At the r²SCAN level, a sheet of GeSb2STe3 (remark: doubtful) shows an E_vac − E_CBM of 4.14 eV.